formula & space group & case & theory & C$_Q$(¹⁷O) [MHz] & N↑ − N↓ in the atom's Voronoi cell [electrons] \\
\hline
monoclinic hafnium oxide & P2$_1$/c, monoclinic & Sn–N complex (Sn$_{Hf}$–N$_{i}$), charge +2, spin 1/2, about C1 symmetry, nucleus: O with 4 Hf at 2.08 to 2.25 Å, 2.41 Å from the atom with the most spin & r2SCAN on HSE06 geometries & -1.13 & 0.020 \\